Computed values

| crystal | space group | system | method | result |
|---|---|---|---|---|
| AuGe12Si16P3 | P1 | - | r²SCAN | mean electron effective mass 0.33 m_e |
| Li$_{2}$CuCdF$_{6}$ | No. 15 | - | r2SCAN+U | mean Bader basin volume (Li) 3.0 Å³; mean Bader basin volume (Cu) 9.4 Å³; mean Bader basin volume (Cd) 14.2 Å³; mean Bader basin volume (F) 15.1 Å³ |
| HfNiAl$_{2}$ | No. 123 | - | r²SCAN | interband ε2 (0.5 eV) 30; interband ε2 (0.75 eV) 38; interband ε2 (1 eV) 33; interband ε2 (1.25 eV) 29; interband ε2 (1.5 eV) 24; interband ε2 (2 eV) 18 |
| Ba$_{2}$LaSbO$_{6}$ | No. 148 | - | r2SCAN+SOC | valence spin splitting 0.00 meV; valence spin splitting coefficient α 0.00 eV Å; conduction spin splitting 0.00 meV; conduction spin splitting coefficient α 0.00 eV Å |
| CrVI$_{4}$ | No. 2 | - | r2SCAN+U+rVV10 | hole density of states mass 4.1 m_e; effective density of valence states at 300 K 2.1e+20 per cm³; distance to the next valence band of its spin 0.07 eV |
| C4H4CuN3O3 | Pnma | - | r2SCAN+rVV10 | mean electron effective mass 1.80 m_e |
| TiVCl$_{6}$ | No. 162 | - | HSE06 | calculated band gap 1.47 eV |
| Tl$_{2}$MoOF$_{5}$ | No. 107 | - | r2SCAN+U+rVV10 | energy above hull 18 meV/atom; density 6.56 g/cm³; formation energy with spin-orbit coupling -2.255 eV/atom |
| SrY$_{2}$Ru | No. 123 | 99Ru nuclear gamma resonance (NGR) spectrum | r²SCAN | isomer shift against Ru metal (Ru) -0.02 mm/s; quadrupole coupling (Ru) 0.28 mm/s; field gradient Vzz (Ru) 3.64 ×10²¹ V/m²; field gradient's asymmetry (Ru) 0.00 |
| BaSn$_{2}$Bi$_{2}$ | No. 166 | - | r2SCAN+rVV10 | band centre from the Fermi level (filled shells, Bi 6s) -11.16 eV; electrons per atom (filled shells, Bi 6p) 3.9; band centre from the Fermi level (filled shells, Bi 6p) -2.48 eV |
| Cs2CuAuBr2Cl4 | I4/mmm | - | r2SCAN+rVV10 | mean electron effective mass 0.38 m_e |
| MgPd$_{5}$As | No. 123 | - | r²SCAN | formation energy -0.53 eV/atom |
| KBC$_{3}$F$_{5}$ | No. 14 | - | r2SCAN+SOC | valence spin splitting 0.00 meV; valence spin splitting coefficient α 0.00 eV Å; conduction spin splitting 0.00 meV; conduction spin splitting coefficient α 0.00 eV Å |
| CaIn2O4 | Cmcm | - | r²SCAN | distance to the next valence band 0.08 eV |
| SrPdCuIn | No. 160 | - | r²SCAN | volume 23.8 Å³/atom |
| Cs$_{2}$K$_{2}$IrO$_{6}$ | No. 12 | - | r2SCAN shifted to the HSE06 gap | refractive index at 589 nm (along b) 1.70; refractive index at 589 nm (at 10° from a) 1.97; refractive index at 589 nm (nearly perpendicular to the ab plane) 2.44 |
| SrHg$_{2}$F$_{8}$ | No. 97 | - | r²SCAN | calculated least direct gap 1.06 eV; calculated band gap with spin-orbit coupling 0.96 eV |
| TaMo9 | P21/m | - | r²SCAN | nearest neighbours (Mo–Mo) 2.70 Å; nearest neighbours (Ta–Mo) 2.76 Å |
| Sr2CoScO6 | C2/m | - | r2SCAN+U | volume 11.9 Å³/atom |
| Ag2O3 | Fdd2 | - | r²SCAN | electrons per atom (filled shells, Ag 4d) 9.1; band centre from the valence band top (filled shells, Ag 4d) -3.93 eV; electrons per atom (filled shells, O 2p) 4.9; band centre from the valence band top (filled shells, O 2p) -2.76 eV |
| BiB$_{2}$O$_{4}$F | No. 145 | - | r²SCAN | shear modulus 61.5 GPa; Young's modulus 152 GPa; Poisson ratio 0.24; density 6.17 g/cm³; hydrostatic bulk modulus 94.8 GPa; universal anisotropy index 0.19 |
| SrCoPH | No. 129 | - | r²SCAN | reflectance (450 nm) 28 %; reflectance (550 nm) 30 %; reflectance (633 nm) 36 %; reflectance (650 nm) 36 % |
| MgTi2In4 | I4/mmm | - | r²SCAN | nearest neighbours (Mg–In) 2.94 Å; nearest neighbours (Ti–In) 2.94 Å |
| Ba$_{3}$ZnON$_{2}$ | No. 123 | - | r²SCAN | elastic constant (C11) 98.6 GPa; elastic constant (C12) 35.5 GPa; elastic constant (C13) 41.7 GPa; elastic constant (C33) 155 GPa; elastic constant (C44) 20.5 GPa; elastic constant (C66) 37.7 GPa |
| Sc2NiSi | P21/m | - | r²SCAN | states at the Fermi level 0.19 per eV per atom |
| CuAuZn2 | I-4m2 | - | r²SCAN | mean Bader charge (Cu) 0.04 e; mean Bader charge (Au) -0.83 e; mean Bader charge (Zn) 0.39 e |
| Ta$_{3}$PdCu | No. 107 | - | r²SCAN | mean Bader basin volume (Ta) 16.4 Å³; mean Bader basin volume (Pd) 17.9 Å³; mean Bader basin volume (Cu) 13.5 Å³ |
| ZrNiPb | F-43m | - | r2SCAN shifted to the HSE06 gap | direct absorption at 589 nm 46 per μm; efficiency of an ideal solar cell 0.5 μm thick by direct absorption 5.1 % |
| Ni$_{13}$Pt$_{2}$ | No. 2 | - | r²SCAN | sizes of spin moments (with spin-orbit coupling, Pt) 0.35 μB; net spin moment (with spin-orbit coupling) 10.36 μB per formula unit |
| NaPbP$_{3}$O$_{9}$ | No. 2 | - | r2SCAN shifted to the HSE06 gap | refractive index at 589 nm (at 54° from c) 1.69; refractive index at 589 nm (at 38° from a) 1.70; refractive index at 589 nm (at 44° from b) 1.73 |
| Ni$_{3}$AsS | No. 26 | - | r²SCAN | interband ε2 (0.5 eV) 61; interband ε2 (0.75 eV) 49; interband ε2 (1 eV) 38; interband ε2 (1.25 eV) 25; interband ε2 (1.5 eV) 25; interband ε2 (2 eV) 19 |
| La$_{6}$Bi$_{2}$ON | No. 225 | - | r2SCAN+rVV10 | electrons per atom (filled shells, La 5d) 2.0; band centre from the Fermi level (filled shells, La 5d) -2.06 eV; electrons per atom (filled shells, La 4f) 0.2; band centre from the Fermi level (filled shells, La 4f) -1.93 eV; electrons per atom (filled shells, Bi 6s) 1.6; band centre from the Fermi level (filled shells, Bi 6s) -11.27 eV |